DFT results

amorphous Al2O3 with 7.2 OH/nm², reaction GeCl4 → GeCl3* + Cl* (with one of the surface's OH pulled off it and onto the Ge, so that the unit has no bond to the surface), 1.11 nm² cell by ωB97M-V//r2SCAN+rVV10 (remark: r2SCAN+rVV10 missed its lab check on barriers; a lower path may exist; one patch of a glass that a learned potential made; the saddle may be that of another motion; the slab has a lower form) → transition-state energy referenced to the reactants at infinite separation -0.02 eV
clean tungsten (110) surface, reaction HfCp(NMe2)3 → Hf(C5H5)(NMe2)2* + NMe2* (HfCp(NMe2)3 = (cyclopentadienyl)tris(dimethylamido)hafnium) at a full inhibitor layer of aniline (bound by aniline → C6H6N* + ½ H2; 2.7 per nm²), 1.48 nm² cell by r2SCAN+rVV10 (remark: not checked against measurements; a structure isn't fully relaxed; from a constrained structure, not a true saddle) → transition-state energy referenced to the reactants at infinite separation 3.18 eV, reaction barrier from the adsorbed state 4.15 eV, change in transition-state energy due to the inhibitor (inhibited − uninhibited, most favorable site on each) 6.15 eV
wurtzite CoO(0001) with 5.7 bridging OH per nm² (a model of cobalt's native oxide), reaction Ru(cymene)(chd) → Ru(cymene)* + chd (Ru(cymene)(chd) = (1,3-cyclohexadiene)(p-cymene)ruthenium), 1.40 nm² cell by HSE06-D3(BJ)//r2SCAN+rVV10 (remark: r2SCAN+rVV10 missed its lab check on barriers; a higher saddle may lie on the way; a lower path may exist; the saddle covers only part of the step) → reaction barrier from the adsorbed state 2.24 eV, transition-state energy referenced to the reactants at infinite separation 1.02 eV
bare Mo(110) surface relative to amorphous SiO2 with 4.1 OH nm⁻², initial uptake of dimethylbis(methylcyclopentadienyl)hafnium with no inhibitor, precursor at 10 Pa by transition-state theory on rev-vdW-DF2//r2SCAN+rVV10 (no better than guessing on published processes) (remark: this method missed its lab check on sticking probabilities; first steps on ideal surfaces, not a film's selectivity; one patch of a glass that a learned potential made; the slab has a lower form; this approach missed its lab check on selectivity; uptake on Mo(110) may be too high) → base-10 logarithm of the uptake rate on Mo(110) relative to SiO2 at 150 °C 1.4, base-10 logarithm of the uptake rate on Mo(110) relative to SiO2 at 250 °C 2.3, base-10 logarithm of the uptake rate on Mo(110) relative to SiO2 at 350 °C 2.9
amorphous HfO2 with 6.7 OH per nm², carrying the product of O-H* + Ru(EtCp)(dmpd) → O-Ru(EtCp)* + Hdmpd, reaction Ru(EtCp)* + H2 → RuH(EtCp)* + H* (with that H on an atom that held the fragment), 1.19 nm² cell by HSE06-D3(BJ)//r2SCAN+rVV10 (remark: not checked against measurements; an approximate top, which may be no true saddle; one patch of a glass that a learned potential made; the reference surface relaxed to a lower form) → transition-state energy referenced to the reactants at infinite separation 0.36 eV
amorphous SiO2 with 4.1 OH/nm², reaction O-H* + Ru(EtCp)2 → O-Ru(EtCp)* + EtCpH (Ru(EtCp)2 = bis(ethylcyclopentadienyl)ruthenium) at a full inhibitor layer of 2,2,6,6-tetramethyl-3,5-heptanedione (enol) (bound by Hthd + OH* → C11H19O2* + H2O; 1.4 per nm²), 1.45 nm² cell, gas at 10 Pa by transition-state theory on HSE06-D3(BJ)//r2SCAN+rVV10 (remark: not checked against measurements; one patch of a glass that a learned potential made; the reference layer relaxed to a lower form; the slab has a lower form; with estimated vibrations) → log10 of the first-order rate constant for desorption of the gaseous product in s⁻¹ at 250 °C 8.9, decadic logarithm of the reaction probability per incident molecule at 250 °C -33.3
clean ruthenium (0001) surface, reaction [C6H5S]* + Hf(NMe2)4 → NMe2* + [C6H5S]Hf(NMe2)3* (Hf(NMe2)4 = tetrakis(dimethylamido)hafnium) at a full inhibitor layer of benzenethiol (bound by PhSH → C6H5S* + ½ H2; 1.9 per nm²), 1.57 nm² cell, gas at 10 Pa by transition-state theory on optB88-vdW//r2SCAN+rVV10 (remark: not checked against measurements; from a constrained structure, not a true saddle; the product can fall back, so it assumes a further step that takes 1 s; with estimated vibrations) → log10 of the site-normalised net rate (s⁻¹) at 150 °C, parallel reactions not considered -16.7, log10 of the site-normalised net rate (s⁻¹) at 250 °C, parallel reactions not considered -17.3, log10 of the site-normalised net rate (s⁻¹) at 350 °C, parallel reactions not considered -17.7
amorphous Ta2O5 with 4.7 OH per nm², carrying the product of O-H* + Mo(NMe2)4 → O-Mo(NMe2)3* + HNMe2 (with further changes of bonds), reaction Mo(NMe2)2(NMe2·H)* + H2 → MoH(NMe2)(NMe2·H)* + HNMe2, 1.27 nm² cell by rev-vdW-DF2//r2SCAN+rVV10 (remark: not checked against measurements; one patch of a glass that a learned potential made; the precursor's own reaction is doubtful; the slab has a lower form) → reaction barrier from the adsorbed state 1.01 eV, transition-state energy referenced to the reactants at infinite separation 0.87 eV, E(adsorbed products) − E(separated reactants) 0.06 eV, reaction energy from the separated reactants to the separated products 0.72 eV, product desorption energy 0.66 eV
clean copper (111) surface, reaction [C6H5S]* + HfCl4 → Cl* + [C6H5S]HfCl3 at a full inhibitor layer of benzenethiol (bound by PhSH → C6H5S* + ½ H2; 5.4 per nm²), 1.48 nm² cell, gas at 10 Pa by transition-state theory on r2SCAN+rVV10 (remark: not checked against measurements; from a constrained structure, not a true saddle; the top may be a constrained point on the way into the layer; with estimated vibrations) → log10 of the site-normalised net rate (s⁻¹) at 150 °C, parallel reactions not considered -14.2, log10 of the site-normalised net rate (s⁻¹) at 250 °C, parallel reactions not considered -11.5, log10 of the site-normalised net rate (s⁻¹) at 350 °C, parallel reactions not considered -9.6
bare TiN(100) slab, reaction MoO2Cl2 → MoO2Cl* + Cl* at a full inhibitor layer of p-toluidine (bound by toluidine → C7H8N* + ½ H2; 5.6 per nm²), 1.78 nm² cell, gas at 10 Pa by transition-state theory on r2SCAN+rVV10 (remark: not checked against measurements; from a constrained structure, not a true saddle; the inhibitors move aside, over an unknown barrier; with estimated vibrations) → Arrhenius activation energy of the reaction from the adsorbed state at 400 °C 3.98 eV, lg(A/s⁻¹) for the forward reaction of the adsorbed reactant, T = 400 °C 10.5, log10 of the forward rate constant from the adsorbed state (s⁻¹) at 400 °C -19.2, decadic logarithm of the reaction probability per incident molecule at 400 °C -32.8
OH-terminated a-MoO3 (4.1 OH/nm²) as a model for molybdenum native oxide, reaction O-H* + Ru(cymene)(chd) → O-Ru(chd)(cymene·H)* (Ru(cymene)(chd) = (1,3-cyclohexadiene)(p-cymene)ruthenium), 1.46 nm² cell, gas at 10 Pa by transition-state theory on r2SCAN+rVV10 (remark: this method missed its lab check on sticking probabilities; a lower path may exist; a spin crossing wasn't calculated; a structure isn't fully relaxed; its electronic state is in doubt; one patch of a glass that a learned potential made; the product can fall back, so it assumes a further step that takes 1 s; with estimated vibrations) → log10 of the site-normalised net rate (s⁻¹) at 150 °C, parallel reactions not considered -12.5, log10 of the site-normalised net rate (s⁻¹) at 250 °C, parallel reactions not considered -10.2, log10 of the site-normalised net rate (s⁻¹) at 350 °C, parallel reactions not considered -9.1, log10 of the site-normalised net rate (s⁻¹) at 450 °C, parallel reactions not considered -9.7
β-Si3N4(0001) with Cl and NH coverages of 6.0 and 6.0 nm⁻², reaction N-H* + RuO4 → N-RuO3(OH)*, 1.50 nm² cell by r2SCAN+rVV10 → qB(reacting N, TS) from Bader charge analysis -2.21 e, qB(reacting H, TS) from Bader charge analysis 0.62 e, qB(reacting Ru, TS) from Bader charge analysis 2.34 e, qB(reacting O, TS) from Bader charge analysis -0.98 e
disordered RuO2 on Ru(0001) with an OH density of 3.8 nm⁻² (ruthenium native-oxide model), tricarbonyl(trimethylenemethane)ruthenium adsorbed on a full inhibitor layer of acetylacetone (enol) (bound by Hacac + OH* → C5H7O2* + H2O; 2.5 per nm²), 1.57 nm² cell by transition-state theory on optB88-vdW//r2SCAN+rVV10 (remark: not checked against measurements; its electronic state is in doubt; one patch of a glass that a learned potential made; with estimated vibrations) → Arrhenius activation energy Ea,des for desorption of the intact molecule, T = 250 °C 1.05 eV, log10 of the rate coefficient for molecular desorption in s⁻¹ at 150 °C 5.0, log10 of the rate coefficient for molecular desorption in s⁻¹ at 250 °C 7.4, log10 of the rate coefficient for molecular desorption in s⁻¹ at 350 °C 9.0
clean platinum (111) surface, reaction Hf(NMe2)4 → C8H23HfN4* + H* (by C-H scission; Hf(NMe2)4 = tetrakis(dimethylamido)hafnium) at a full inhibitor layer of pyridine (bound by pyridine → C5H4N* + ½ H2; 4.2 per nm²), less one molecule per cell,, 1.67 nm² cell, gas at 10 Pa by transition-state theory on r2SCAN+rVV10 (remark: not checked against measurements; assumes that the H is carried off; with estimated vibrations) → log10 of the site-normalised net rate (s⁻¹) at 150 °C, parallel reactions not considered -5.0, log10 of the site-normalised net rate (s⁻¹) at 250 °C, parallel reactions not considered -5.2, log10 of the site-normalised net rate (s⁻¹) at 350 °C, parallel reactions not considered -5.3
amorphous TiO2 with 4.1 OH per nm², carrying the product of O-H* + Mo(cht)(CO)3 → O-Mo(CO)3(cht·H)*, H2 adsorbed, 1.46 nm² cell by r2SCAN+rVV10 (remark: one patch of a glass that a learned potential made) → adsorption-induced dipole moment per cell, positive if its positive end points away from the surface -0.01 e Å, ZPE correction to E_ads 0.10 eV, entropy of adsorption in the harmonic approximation at 250 °C and 1 bar -98 J/(mol K)
amorphous WO3 with 4.1 OH per nm² (a model of tungsten's native oxide), carrying the product of Mo(PhEt)2 → Mo(PhEt)* + PhEt, H2 adsorbed, 1.46 nm² cell, gas at 10 Pa by transition-state theory on optB88-vdW//r2SCAN+rVV10 (remark: not checked against measurements; one patch of a glass that a learned potential made; the precursor's own reaction is doubtful) → log10(θ) at adsorption-desorption equilibrium for the intact molecule, 250 °C, reactions ignored -7.4
uncovered cubic TaN(100) in a distorted form, H2O adsorbed on a full inhibitor layer of butylphosphonic acid (bound by BuPO3H2 → PC4H10O3* + ½ H2; 5.2 per nm²), 1.54 nm² cell by RPBE//r2SCAN+rVV10 (remark: r2SCAN+rVV10 missed its lab check on layers' densities and losses; the ideal slab's distortion is peculiar to this cell; the reference surface relaxed to a lower form) → molecular adsorption energy (negative if bound) 0.11 eV
bare Mo(110), reaction Ru(tmm)(CO)3 → Ru(tmm)(CO)2* + CO* (Ru(tmm)(CO)3 = tricarbonyl(trimethylenemethane)ruthenium) at a full inhibitor layer of butanal (bound by butanal → C4H7O* + ½ H2; 5.9 per nm²), less one molecule per cell,, 1.54 nm² cell, gas at 10 Pa by transition-state theory on rev-vdW-DF2//r2SCAN+rVV10 (remark: not checked against measurements; from a constrained structure, not a true saddle; the inhibitors move aside, over an unknown barrier; the top may be a constrained point on the way into the layer; the top may be too high; with estimated vibrations) → log10 of the forward rate constant from the adsorbed state (s⁻¹) at 250 °C -9.5
hydroxylated monoclinic ZrO2(-111), with 4.5 bridging OH per nm², reaction O-H* + Ru(cymene)(chd) → O-Ru(chd)(cymene·H)* (Ru(cymene)(chd) = (1,3-cyclohexadiene)(p-cymene)ruthenium), 1.33 nm² cell, gas at 10 Pa by transition-state theory on r2SCAN+rVV10 (remark: this method missed its lab check on sticking probabilities; a lower path may exist; with estimated vibrations) → lg(A/s⁻¹) for the forward reaction of the adsorbed reactant, T = 250 °C 13.3, log10 of the forward rate constant from the adsorbed state (s⁻¹) at 250 °C -2.6
Si(100)-(2×1), with one H on each dimer atom, carrying the product of Ru(PhEt)(Et-chd) → Ru(PhEt)* + Et-chd, H2 adsorbed, 1.18 nm² cell by HSE06-D3(BJ)//r2SCAN+rVV10 (remark: not checked against measurements; the precursor's own reaction is doubtful) → molecular adsorption energy (negative if bound) -0.12 eV
bare TiC(100) slab, reaction Ru(EtCp)2 → Ru(EtCp)* + EtCp* (Ru(EtCp)2 = bis(ethylcyclopentadienyl)ruthenium), 1.21 nm² cell by rev-vdW-DF2//r2SCAN+rVV10 (remark: not checked against measurements) → reaction energy from the separated reactants to the adsorbed products, with the surface annealed -0.61 eV
clean cobalt (0001) surface, tricarbonyl(trimethylenemethane)ruthenium adsorbed on a full inhibitor layer of butanal (bound by butanal → C4H7O* + ½ H2; 6.1 per nm²), less one molecule per cell,, 1.47 nm² cell, gas at 10 Pa by transition-state theory on optB88-vdW//r2SCAN+rVV10 (remark: not checked against measurements; the reference layer relaxed to a lower form; with estimated vibrations) → log10(θ) at adsorption-desorption equilibrium for the intact molecule, 250 °C, reactions ignored -9.7
amorphous Si2N2O with 1.7 NH2, 3.4 OH and 3.4 NH per nm², reaction O-[C3H9Si]* + Hf(NMe2)4 → O-Hf(NMe2)3* + [C3H9Si]NMe2 (Hf(NMe2)4 = tetrakis(dimethylamido)hafnium) at a full inhibitor layer of (dimethylamino)trimethylsilane (bound by SiMe3(NMe2) + H* → SiC3H9* + C2H7N; 2.5 per nm²), less one molecule per cell,, 1.18 nm² cell by ωB97M-V//r2SCAN+rVV10 (remark: not checked against measurements; from a constrained structure, not a true saddle; its edge-sharing tetrahedra may be unusually reactive; one patch of a glass that a learned potential made; the slab has a lower form) → transition-state energy referenced to the reactants at infinite separation 1.44 eV, reaction barrier from the adsorbed state 2.38 eV
hydroxylated (0001) surface of hexagonal La2O3 with 10.0 OH groups per nm², reaction Hf(NMe2)4 → Hf(NMe2)3* + NMe2* (Hf(NMe2)4 = tetrakis(dimethylamido)hafnium), 1.20 nm² cell, gas at 10 Pa by transition-state theory on r2SCAN+rVV10 (remark: this method missed its lab check on sticking probabilities; a lower path may exist; includes a rearrangement of the surface; the product can fall back, so it assumes a further step that takes 1 s; the slab has a lower form; the surface has many forms, and lower ones may exist; with estimated vibrations) → log10 of the site-normalised net rate (s⁻¹) at 150 °C, parallel reactions not considered -5.1, log10 of the site-normalised net rate (s⁻¹) at 250 °C, parallel reactions not considered -6.2, log10 of the site-normalised net rate (s⁻¹) at 350 °C, parallel reactions not considered -8.6, log10 of the site-normalised net rate (s⁻¹) at 450 °C, parallel reactions not considered -10.3